Calculated properties

Calculations on Ir [Fm-3m] (in shear on (111) along [11-2], other stresses relaxed) with r2SCAN meta-GGA yield an energy increase ΔE relative to the unsheared crystal at 1.4% shear strain of 1.8 meV atom⁻¹, an energy increase ΔE relative to the unsheared crystal at 3.5% shear strain of 11.3 meV atom⁻¹, an energy increase ΔE relative to the unsheared crystal at 7% shear strain of 43.7 meV atom⁻¹ and an energy increase ΔE relative to the unsheared crystal at 10.5% shear strain of 92.9 meV atom⁻¹. Calculations on an O atom (neighbours Zn at 1.87 Å (which has 4 O), Zn at 2.07 Å (4 O), In at 2.10 Å (5 O), Zn at 2.44 Å (5 O); 3.99 Å from the defect) at an O vacancy (charge 0; the missing O was bonded to 1 Ga and 2 Zn; nearest metals Ga at 1.5 Å, Zn at 1.7 Å, Zn at 1.7 Å, Zn at 3.4 Å and Zn at 3.4 Å) in amorphous In-Ga-Zn oxide (In:Ga:Zn = 1:1:4) with HSE06 ΔSCF on r2SCAN geometries (remark: not checked against measurements; a learned potential made the glass) yield a ΔE$_{B}$(O 1s) with respect to the pristine-film O average of -0.62 eV. Calculations on vacancy-mediated migration of Ag in HfN (hafnium nitride) [Fm-3m, cubic] (on Hf's site, paired with a vacancy of Hf) with RPBE on r2SCAN geometries (remark: not checked against measurements) yield a solute–vacancy binding energy (positive = attractive) of 0.02 eV. Calculations on the gas-phase dissociation GaF3(py)⁻ → GaF2(py) + F⁻ (py: pyridine) with ωB97M-V//ωB97X-D3(BJ) (remark: not checked against measurements) yield an energy change on dissociation at 0 K of 3.57 eV. Calculations on a Ga atom (bonded to 5 O at 1.83 to 2.01 Å) in amorphous In-Ga-Zn oxide (In:Ga:Zn = 4:2:3) (defect-free, quenched sample 5) with LAK on r2SCAN geometries (remark: such values missed their lab check; a learned potential made the glass) yield a C_Q(⁷¹Ga) of 9.1 MHz. Calculations on the reaction SiH4(g) → SiH3* + H* (dissociative adsorption; SiH3 goes to the C atom and H to the Si atom) at an atom of a step's edge and a top atom bonded to it (bare C and bare Si) on otherwise H-covered 4H-SiC(0001) with bilayer steps (2.62 nm² cell) with transition-state theory on rev-vdW-DF2//r2SCAN+rVV10 (remark: r2SCAN+rVV10 missed its lab check on barriers) yield a lg(r/s⁻¹) per free surface site, gas → TS, 1 Torr, 1100 °C of 2.9, a lg(r/s⁻¹) per free surface site, gas → TS, 1 Torr, 1350 °C of 2.9, a lg(r/s⁻¹) per free surface site, gas → TS, 1 Torr, 1600 °C of 2.9 and a log10 of the rate constant in s⁻¹ from the adsorbed state at 1100 °C of 10.7. With transition-state theory on HSE06-D3(BJ)//r2SCAN+rVV10, we obtain for (cyclopentadienyl)trimethoxohafnium adsorbed on a full inhibitor layer of bis(dimethylamino)dimethylsilane (bound by SiMe2(NMe2)2 + H* → SiC4H12N* + C2H7N; 2.1 per nm²) on amorphous SiO$_{2}$ surface with an OH density of 4.1 nm⁻² (1.45 nm² cell) (remark: not checked against measurements; one patch of a glass that a learned potential made; the slab has a lower form; with estimated vibrations) an Arrhenius activation energy for molecular desorption (250 °C) of 0.66 eV, a log10 of the first-order rate constant for molecular desorption in s⁻¹ at 150 °C of 10.5, a log10 of the first-order rate constant for molecular desorption in s⁻¹ at 250 °C of 12.0 and a log10 of the first-order rate constant for molecular desorption in s⁻¹ at 350 °C of 13.0. Calculations on an O atom (bonded to 1 Ga and 2 Zn; 3.71 Å from the defect) at an O vacancy holding one H (charge -1; as H on metal; the missing O was bonded to 2 Ga and 1 Zn; nearest metals Ga at 1.6 Å, Zn at 1.6 Å, Ga at 1.9 Å, Zn at 3.6 Å and Ga at 3.8 Å) in InGaZnO$_{4}$ in the amorphous state with r2SCAN meta-GGA (remark: not checked against measurements; a learned potential made the glass; metals trap two of the electrons, and in HSE06 such forms are almost never as stable as charge +1; includes a lasting rearrangement of the glass; without the cell's charged background, about 0.2 eV higher per unit of positive charge; with the core hole its sign may differ) yield an initial-state oxygen 1s core-electron binding energy minus its mean value in the film without defects of -0.34 eV and a ΔE$_{B}$(O 1s, initial state) with respect to the same site in the defect-free cell of -0.01 eV. With B2GP-PLYP-D3(BJ)//ωB97X-D3(BJ), we obtain for the gas-phase dissociation Ir(C5Me5)(C2H4)2 → Ir(C2H4)2 + C5Me5 (remark: not checked against measurements) a bond dissociation energy (BDE) at 0 K of 4.30 eV. With a collision-limit estimate on PBE0-D3(BJ), we obtain for the gas-phase reaction HfCp(OMe)3 → HfCp(OMe)2 + OMe (remark: not checked against measurements) an upper limit of log10 k∞ (k∞ in s⁻¹) at 200 °C of -29.8, an upper limit of log10 k∞ (k∞ in s⁻¹) at 300 °C of -21.2 and an upper limit of log10 k∞ (k∞ in s⁻¹) at 400 °C of -15.2. With RPBE//r2SCAN+rVV10, we obtain for initially bare Al(110), after adsorbing 1.1 S per nm² (0.90 nm² cell) (remark: r2SCAN+rVV10 missed its lab check on level shifts) a Φ of 4.37 eV and a ΔΦ relative to the unmodified surface of 0.34 eV. Calculations on interstitial H in a non-crystalline In-Ga-Zn mixed oxide (In:Ga:Zn = 2:1:1 by moles of metal) (171-atom sample no. 3) with DD-PBE0 (remark: a learned potential made the glass; not checked against measurements) yield a (+1/-1) CTL below the CBM (minimum-energy site for each charge, hydridic H only at -1) of -0.73 eV and an energy separation E$_{C}$ − E$_{T}$ for the +1/-1 transition between the lowest-energy sites of the two charge states of -0.50 eV. Calculations on gaseous GaMe3(NH3) with PBE0-D3(BJ) yield an electric dipole moment of 4.29 D, a HOMO level of -6.73 eV, a calculated HOMO–LUMO gap of 5.96 eV, a zero-point vibrational energy of 380.7 kJ mol⁻¹, a standard absolute molar entropy, 298 K of 414 J/(mol K) and a strongest infrared absorption peak, harmonic wavenumber of 1173 cm^-1. With r2SCAN meta-GGA, we obtain for an In atom (bonded to 5 O and 1 H; to 6 O without the defect; 1.94 Å from the defect) at an O vacancy holding one H (charge -1; as H on metal; the missing O was bonded to 1 In and 2 Ga; nearest metals Ga at 1.8 Å, In at 2.0 Å, Ga at 2.7 Å, Ga at 3.0 Å and Ga at 3.5 Å) in amorphous In-Ga mixed oxide with a molar In-to-Ga ratio of 3:1 (remark: such values missed their lab check, which had only other elements; a learned potential made the glass; it may ionize in a larger cell; metals trap two of the electrons, and in HSE06 such forms are almost never as stable as charge +1) a C_Q(¹¹⁵In) of -119 MHz and a η$_{Q}$ of 0.75. Calculations on a K interstitial defect in anatase (titanium dioxide) with r2SCAN meta-GGA yield a shortest K–O separation, defect charge +1 of 2.28 Å. Calculations on Ni at the Al position in α-alumina [R-3c, rhombohedral] (charge -1, 2 unpaired electrons, no free-carrier scattering, averaged over directions) with HSE06 (partly with r2SCAN force constants) + T-matrix and Boltzmann transport (remark: the same calculation in r2SCAN missed its lab check on dopants that give free carriers; the defect's scattering is probably a little low; leaves out scattering by the defect's spin or reorientation) yield a κ$_{ph}$ (T = 300 K, n$_{def}$ = 1 × 10¹⁷ cm⁻³) of 37.3 W/m-K, a κ$_{lat}$(300 K) at a defect concentration of 1×10¹⁸ cm⁻³ of 37.3 W/m-K, a phonon contribution to the thermal conductivity at 300 K with 1 × 10¹⁹ defects per cm³ of 36.7 W/m-K, a phonon thermal conductivity at 300 K and a defect density of 1 × 10²⁰ cm⁻³ of 32.3 W/m-K and a phonon thermal conductivity at 300 K and a defect density of 1 × 10²¹ cm⁻³ of 20.7 W/m-K. With DFT (PBEsol), we obtain for an In interstitial defect in Cu$_{2}$O (cuprous oxide) [Pn-3m, cubic] (in the lowest form on its migration path) (remark: a rival form or path lies close; not checked against measurements) a lowest of the three principal elastic dipole components, charge +1, Fermi level pinned to the VBM (positive = lattice dilation) of 14.7 eV, a P$_{2}$ (principal elastic dipole components ordered P$_{1}$ ≤ P$_{2}$ ≤ P$_{3}$, positive = expansive), q = +1, E$_{F}$ = E$_{VBM}$ of 16.4 eV and a largest eigenvalue of the defect force-dipole tensor at charge +1, with the Fermi level at the valence band edge (positive when the defect expands the lattice) of 17.6 eV. With transition-state theory on r2SCAN+rVV10, we obtain for a single Mo adatom on the W(110) surface alloy with 25 at.% Au in the outermost layer (remark: not checked against measurements; the added element's arrangement is assumed) a k$_{hop}$ per path along the easiest direction (T = 25 °C) of 1.4e-15 s⁻¹, a k$_{hop}$ per path along the easiest direction (T = 100 °C) of 5e-10 s⁻¹, a k$_{hop}$ per path along the easiest direction (T = 250 °C) of 0.0011 s⁻¹ and a k$_{hop}$ per path along the easiest direction (T = 400 °C) of 3.4 s⁻¹. Calculations on gaseous AlH2(NH3) (name: amminedihydridoaluminium) with ωB97M-V//ωB97X-D3(BJ) yield an Al 3p AO contribution to the ionized MO (vertical ionization) of 61 %, an Al 3s AO contribution to the ionized MO (vertical ionization) of 20 %, a H 1s AO contribution to the ionized MO (vertical ionization) of 11 %, a residual weight of the vertically ionized orbital after projecting out the occupied free-atom shells of 7 % and a r$_{rms}$ (ionized orbital, vertical ionization) of 1.8 Å. With r2SCAN+rVV10//rev-vdW-DF2, we obtain for SiHN(C(CH3)(NCH3))(CH3) adsorbed on Si-terminated MnP-type RhSi(011) (axes b < a < c) (remark: the same calculation in rev-vdW-DF2 missed its lab check) an energy of formation from CH$_{4}$(g), NH$_{3}$(g), SiH$_{4}$(g) and H$_{2}$(g) of 1.99 eV. Calculations on neutral loss of C$_{2}$H$_{4}$ on electron ionization of gaseous CoCl$_{2}$(C$_{2}$H$_{4}$) (products: CoCl$_{2}$⁺ + C$_{2}$H$_{4}$ + 2 e⁻) with ωB97M-V//ωB97X-D3(BJ) (remark: not checked against measurements) yield a thermochemical threshold at 0 K of 11.35 eV. Calculations on gaseous Ti(OiPr)2 (name: diisopropoxotitanium) with PBE0-D3(BJ)//ωB97X-D3(BJ) (remark: the singlet is spin-contaminated, so the true gap is probably about twice this) yield a singlet energy relative to the triplet (without ZPE) of 0.43 eV. Calculations on a B vacancy in c-boron nitride (charge -1, spin 1, about Cs symmetry, nucleus: B with 4 N at 1.51 to 1.58 Å, 1.51 Å from the atom with the most spin, mean of 2 alike) with r2SCAN on HSE06 geometries yield a C$_{Q}$(¹¹B) of -0.48 MHz and a spin density integrated over the atom's Voronoi cell of -0.009 electrons. With scalar-relativistic r2SCAN, we obtain for an isolated pair of neutral Cr and As atoms (lowest electronic state found, positive if the As end is positive) an electric dipole moment μ(r = 0.25 Å) of 0.82 D, an electric dipole moment μ(r = 0.3 Å) of 1.18 D, an electric dipole moment μ(r = 0.35 Å) of 0.90 D, an electric dipole moment μ(r = 0.4 Å) of -1.19 D, an electric dipole moment μ(r = 0.45 Å) of -1.34 D and an electric dipole moment μ(r = 0.5 Å) of -1.21 D. Calculations on vacancy-mediated migration of Zn in TaSi$_{2}$ (tantalum disilicide) [P6$_{2}$22, hexagonal] (on Si's site, paired with a vacancy of Si) with optB86b-vdW on r2SCAN geometries (remark: not checked against measurements; activation energies built on it missed their lab check) yield a migration barrier within the (001) plane of 0.73 eV, an upper bound on the migration barrier for three-dimensional diffusion of 0.81 eV and an E$_{saddle}$,max (solute hops) − E$_{min}$ (solute–vacancy pair) of 0.73 eV. With RPBE ΔSCF on r2SCAN+rVV10 geometries, we obtain for a Si atom (in Cl2Si; bonded to 2 Cl, and to O and Ru of the surface) of reacted SiHCl3 (split into Cl2Si (on O and Ru), H (on Ru) and Cl (on Ru)) on (2×2)-O_hcp/Ru(0001) at θ_O = 0.25 (coverage 0.99 per nm²) (remark: its lab check passed, but had no case like this; other products may be lower) a Si 2p3/2 BE (vs. E$_{F}$, one-point calibration to experiment) of 100.63 eV. Calculations on Si DB with Si_2O backbonding near the interface of HfO$_{2}$/SiO$_{2}$/Si(001) (0.6 Å into the Si from interface 1, the upper (001) face of Si against SiO2, total charge 0, reaction: Si• + HF → Si-F + H) with HISS (remark: one path at one site in one model; the released atom ends up bonded, not free; not checked against measurements) yield an energy of the transition state with respect to the neutral dangling bond plus free HF of 1.13 eV, a final-state energy relative to the isolated neutral dangling bond and gas-phase HF of -0.74 eV and an asymptotic reaction energy (separated reactants to separated products) of -0.14 eV. With RPBE on rescaled rev-vdW-DF2 geometries, we obtain for substitutional Hf on one Si site 0.4 Å below the Si-terminated NbSi$_{2}$(10-12) surface (remark: the same calculation in rev-vdW-DF2 missed its lab check on pure metals) a substitution energy of Hf for Si relative to bulk Hf and bulk Si of 0.91 eV and an impurity segregation energy, E(this site) − E(same site type 4.1 Å deep) of -0.60 eV. With r2SCAN meta-GGA, we obtain for a W interstitial defect in Si (silicon) (in the lowest form on its migration path) (remark: this method missed its lab check) a lowest of the three principal elastic dipole components, charge +1, Fermi level pinned to the VBM (positive = lattice dilation) of 2.6 eV, a P$_{2}$ (principal elastic dipole components ordered P$_{1}$ ≤ P$_{2}$ ≤ P$_{3}$, positive = expansive), q = +1, E$_{F}$ = E$_{VBM}$ of 2.9 eV and a largest eigenvalue of the defect force-dipole tensor at charge +1, with the Fermi level at the valence band edge (positive when the defect expands the lattice) of 2.9 eV. Calculations on the reaction Mo((CH3)3CN)2Cl* → Mo((CH3)3CN)2* + Cl* on Mo(110) with r2SCAN+rVV10//rev-vdW-DF2 (remark: the same calculation in rev-vdW-DF2 missed its lab check; the barrier may be too low, as DFT didn't follow the whole path) yield an activation energy from the adsorbed reactant of 0.11 eV. Calculations on the gas-phase reaction MoOCl4 + B(OH)(OSiH3)2 → Mo(OB(OSiH3)2)(OH)Cl4 (second reactant: a molecular model of boron's hydroxyl; surface modeled: silica) with transition-state theory with Eckart tunneling on ωB97M-V//ωB97X-D3(BJ) (ωB97X-V for some structures) (remark: not checked against measurements) yield a base-10 logarithm of the high-pressure-limit probability of reaction per collision at 100 °C of -23.4, a base-10 logarithm of the high-pressure-limit probability of reaction per collision at 200 °C of -19.9, a base-10 logarithm of the high-pressure-limit probability of reaction per collision at 300 °C of -17.6 and a base-10 logarithm of the high-pressure-limit probability of reaction per collision at 400 °C of -16.0. With PBE0-D3(BJ)//ωB97X-D3(BJ), we obtain for the gas-phase ion-pair formation e⁻ + c-C4H3F5 → C4H3F4⁺ (SMILES F[C]1CC(F)C1(F)F) + F⁻ + e⁻ (parent molecule: 1,1,2,2,3-pentafluorocyclobutane) (remark: not checked against measurements) a thermochemical threshold at 0 K of 10.26 eV.